Calculated properties

PBE0-D3(BJ)//ωB97X-D3(BJ) run on gaseous HfCl3(NHtBu), name: (tert-butylamido)trichlorohafnium (remark: not checked against measurements) finished: IP_vert = 9.12 eV, IP_ad = 8.62 eV, electron affinity at the fixed neutral geometry = 0.17 eV, adiabatic EA = 0.57 eV, first VDE of the corresponding monoanion = 1.72 eV
transition-state theory on rev-vdW-DF2//r2SCAN+rVV10 run on amorphous WO3 slab with a surface OH density of 4.1 per nm², modeling the native oxide on tungsten, reaction O-H* + Hf(NMe2)4 → O-Hf(NMe2)3* + HNMe2 (Hf(NMe2)4 = tetrakis(dimethylamido)hafnium) at a full inhibitor layer of (dimethylamino)trimethylsilane (bound by SiMe3(NMe2) + H* → SiC3H9* + C2H7N; 2.7 per nm²), less one molecule per cell,, cell footprint 1.46 nm², gas pressure set to 10 Pa (remark: not checked against measurements; from a constrained structure, not a true saddle; may be too low, as electrons probably enter the slab's coarsely sampled conduction band; one patch of a glass that a learned potential made; the top may be a constrained point on the way into the layer; with estimated vibrations) finished: base-10 logarithm of the per-site net rate in s⁻¹ at 150 °C, assuming no competing reactions = -17.6, base-10 logarithm of the per-site net rate in s⁻¹ at 250 °C, assuming no competing reactions = -15.3, base-10 logarithm of the per-site net rate in s⁻¹ at 350 °C, assuming no competing reactions = -13.8
RPBE//rev-vdW-DF2 run on CH2CHC_ad → CHCHC_ad + H_ad on the (010) facet of ScSi terminated by both Sc and Si (axis lengths c < a < b) (remark: not checked against measurements) finished: Δ_rE for separately adsorbed species = -0.17 eV
LAK on r2SCAN geometries run on low-density non-crystalline InGaZnO4 (mass density 5.24 g/cm³), O atom (bonded to 2 In, 1 Ga and 1 Zn; 3.21 Å from the defect) at interstitial H (charge -1; as a hydroxyl; nearest metals Zn at 2.6 Å, In at 2.7 Å, In at 2.7 Å, Ga at 3.0 Å and Ga at 3.3 Å) (remark: such values missed their lab check; a learned potential made the glass; metals trap two of the electrons, and in HSE06 such forms are almost never as stable as charge +1; includes a lasting rearrangement of the glass) finished: ¹⁷O quadrupole coupling constant (C_Q) = 3.60 MHz
harmonic transition-state theory on RPBE//rev-vdW-DF2 run on reaction N(CH3)2* + N2H4* → HN(CH3)2* + NH2NH* on Mo/N-terminated β-Mo2N(001) finished: log10 of the reverse rate coefficient in s⁻¹ per surface site at 300 °C, for unit coverages of the reacting species = 7.5
r2SCAN ΔSCF run on hexagonal La2O3 (P-3m1), vacancy of La, charge -3, atom: O with 3 La at 2.29 to 2.32 Å, 2.5 Å from the defect (remark: such values missed their lab check) finished: O 1s binding energy shift with respect to the corresponding site in the pristine bulk = -0.71 eV, O 1s core-level shift with respect to the site-averaged pristine bulk value = -0.58 eV, initial-state contribution to the O 1s core-level shift relative to the same site in the perfect crystal = -0.69 eV, final-state relaxation contribution to the O 1s BE shift from the perfect-lattice value at the same site = -0.02 eV
r2SCAN meta-GGA run on indium phosphide (InP) (F-43m), under uniaxial compression along [111], all other stress components relaxed finished: lateral strain ε_lat normal to the plane containing the load axis and [1-10] at 12% longitudinal compressive strain = 3.2 %, lateral strain ε_lat normal to the plane containing the load axis and [1-10] at 14% longitudinal compressive strain = 3.8 %, lateral strain ε_lat normal to the plane containing the load axis and [1-10] at 16% longitudinal compressive strain = 4.4 %, lateral strain ε_lat normal to the plane containing the load axis and [1-10] at 18% longitudinal compressive strain = 5.1 %, lateral strain ε_lat normal to the plane containing the load axis and [1-10] at 20% longitudinal compressive strain = 5.8 %, lateral strain ε_lat normal to the plane containing the load axis and [1-10] at 22% longitudinal compressive strain = 6.5 %
PBEsol ΔSCF on HSE06 geometries run on amorphous SiO2 on β-Ga2O3(001), Si atom (bonded to 4 O at 1.60 to 1.68 Å; 0.4 Å into the amorphous SiO2 from the interface) in a stack (remark: atoms' shifts narrowly missed their lab check; one small model of the interface; the frozen core made Si's shifts 12% too large in test molecules) finished: ΔE_B(Si 2p) referenced to the average line position inside the a-SiO2 layer = -0.45 eV, initial-state (IS) term of the Si 2p core-level shift (CLS) with the mean line inside the amorphous SiO2 taken as zero = -0.05 eV, screening contribution to the Si 2p binding energy shift relative to the average in the amorphous SiO2 interior = -0.40 eV
rev-vdW-DF2 run on Mo(100) with one Mo atom 4.6 Å below the surface replaced by Ta finished: vertical offset of Ta above the highest atoms of the clean substrate = -4.59 Å, off-centre displacement of the tantalum atom = 0.01 Å, nearest Ta–Mo separation = 2.74 Å, Bader charge on Ta = 0.53 e, greatest distance moved by a host atom = 0.03 Å
HSE06 hybrid DFT run on an O vacancy near the interface of amorphous HfO2 on amorphous InGa3Zn2O8, 2.6 Å into the amorphous InGa3Zn2O8 from interface 2, total charge 0, reaction: the O vacancy + H2 → 2 H on its cations (remark: one path at one site in one model; the H2 is bound to the site; not checked against measurements) finished: energy change from the isolated neutral site and gaseous H2 to the initial state = 1.10 eV, transition-state energy, E_TS, with the bare neutral site and H2 in the gas phase as the energy zero = 1.52 eV, E_FS relative to neutral site + H2(g) = 0.32 eV
CCSD(T)//ωB97X-D3(BJ) run on gas-phase dissociative ionization e⁻ + MoO(OMe) → Mo(OMe) + O⁺ + 2 e⁻ (remark: not checked against measurements; a large triples correction) finished: reaction threshold energy from thermochemistry at 0 K = 20.40 eV
r2SCAN meta-GGA run on hafnium silicate (HfSiO4) (I41/amd), H in an interstitial position adjacent to a P atom occupying a Si lattice site (H_{i}–P_{Si}), charge 0, Cs symmetry, local vibrational mode: the 5th highest of 6, in a phonon gap (remark: its lab check passed, but had no case like this) finished: harmonic frequency = 833 cm^-1, harmonic wavenumber with deuterium substituted for the hydrogen atom of the defect = 781 cm^-1
r2SCAN+rVV10 run on Al0.75Sc0.25N (wurtzite), Si content 6.25% of cation sites, compensating cation vacancies 2.08% of cation sites, (0001) growth plane, +1% biaxial strain, disorder represented by a single quasi-random Al32Sc12Si3N48 supercell finished: effective coordination number (ECN) of Al = 3.9, average bond length of Al = 1.905 Å, effective coordination number (ECN) of Sc = 4.1, average bond length of Sc = 2.086 Å, effective coordination number (ECN) of Si = 3.8, average bond length of Si = 1.777 Å
r2SCAN + a Boltzmann size-effect model run on Pt5AgSi (P4/mmm), (110) top surface, current along [1-10], single crystal with fully diffuse surfaces (remark: not checked against measurements; its bulk resistivity comes from a calculation that missed its lab check) finished: thin-film resistivity at 295 K and 5 nm thickness = 19.9 uOhm cm, thin-film resistivity at 295 K and 10 nm thickness = 16.2 uOhm cm, thin-film resistivity at 295 K and 20 nm thickness = 14.3 uOhm cm
rev-vdW-DF2 run on CH3CH(CH3)CH3 on Al/Ni-terminated NiAl(110) finished: intra-adsorbate C–C bond length = 1.53 Å
DFT (PBEsol) run on wurtzite Al0.75Sc0.25N with Zn on 12.5% of the cation sites and compensating vacancies on 4.17% of the N sites, stress-free, one quasi-random Al30Sc12Zn6N46 cell finished: ε_⊥^S (static, E ⊥ c) = 10.20, static relative permittivity ε_r along c at constant strain = 14.88
transition-state theory on optB88-vdW//r2SCAN+rVV10 (no better than guessing on published processes) run on bare Mo(110) vs. β-Si3N4(0001) (6.0 nm⁻² OH, 6.0 nm⁻² NH), initial uptake of tetrakis(dimethylamido)molybdenum with no inhibitor, precursor pressure of 10 Pa (remark: r2SCAN+rVV10 missed its lab check on sticking probabilities; first steps on ideal surfaces, not a film's selectivity; the slab has a lower form; this approach missed its lab check on selectivity; uptake on Mo(110) may be too high; uptake on hydroxylated Si3N4 is rough) finished: log₁₀ of the uptake selectivity ratio, Mo(110) over hydroxylated Si3N4, at 150 °C = 2.8, log₁₀ of the uptake selectivity ratio, Mo(110) over hydroxylated Si3N4, at 250 °C = 3.8, log₁₀ of the uptake selectivity ratio, Mo(110) over hydroxylated Si3N4, at 350 °C = 4.4
rev-vdW-DF2//r2SCAN+rVV10 run on chlorinated (-111)-oriented slab of monoclinic HfO2 with 9.2 × 10¹⁴ chlorine atoms per cm², reaction Hf(PEt3)* + PEt3(g) → Hf(PEt3)2* at a top Hf atom (originally bonded to 4 O and 3 Cl), surface area of 1.31 nm² per cell (remark: not checked against measurements; a state may be metastable; crowded by its periodic images; includes the strain of a crowded layer; may include a rearrangement of the surface) finished: reaction energy ΔE for taking up the ligand = -1.18 eV
RPBE//rev-vdW-DF2 run on CH3C(CH)NH2 adsorbed on Rh(111) (remark: the same calculation in rev-vdW-DF2 missed its lab check) finished: E_form (ref. CH4(g), NH3(g), H2(g)) = 3.32 eV
RPBE//PBE0-D3(BJ) run on gas-phase reaction Al(C2H5)I2 → AlI2 + C2H5 (remark: not checked against measurements) finished: reaction enthalpy at 298 K = 258.9 kJ/mol
r2SCAN+rVV10 run on shorted FeCAP made of (111)-oriented Pca21 Hf0.5Zr0.5O2 and Ru(0001) electrodes, 6 cation planes thick, ordered alloy, hcp Ru strained to fit the film, abrupt single-domain model, polarization counted from cubic fluorite, polarized from bottom to top, with one O vacancy just under cation plane 3 from the bottom (by its place in the cubic fluorite), on a site that is fourfold in the bulk, one per 45 Å², neutral cell (remark: not checked against measurements) finished: formation energy of a vacancy with respect to O2 at 0 K, without correction = 6.60 eV, electron donation from the defect to the bottom electrode (BE) atoms by Bader partitioning = 0.03, defect-to-top-electrode electron transfer (Bader, electrode atoms only) = 0.03
r2SCAN meta-GGA run on H_i defect in amorphous In-Ga-Zn oxide, cation ratio In:Ga:Zn = 5:1:3, -1 charge state, H–In bond lengths 1.88 Å and 2.06 Å, shortest H···O distance 2.44 Å (remark: a learned potential made the glass; this method's wavenumbers just missed their lab check) finished: highest harmonic wavenumber of H = 1363 cm^-1, Bader charge of H = -0.46 e
r2SCAN + a Boltzmann size-effect model run on CaNi2Ge2 (I4/mmm), monocrystalline with (100) top facet, current flow in the plane of that facet and normal to [010], zero surface specularity (remark: not checked against measurements; its bulk resistivity comes from a calculation that missed its lab check) finished: square-wire resistivity at 295 K and 5 nm linewidth = 31.0 uOhm cm, square-wire resistivity at 295 K and 10 nm linewidth = 23.9 uOhm cm, square-wire resistivity at 295 K and 20 nm linewidth = 20.0 uOhm cm
r2SCAN ΔSCF on r2SCAN+rVV10 geometries run on p(2×2)-O/Ir(111) (0.25 ML, fcc hollow), N atom (bonded to 2 C, and to Ir of the surface) of intact adsorbed pyridine, surface coverage 0.98 nm⁻² (remark: its lab check passed, but had no case like this; at best metastable, as a reacted form is lower) finished: N 1s BE (vs. E_F, one-point calibration to experiment) = 399.40 eV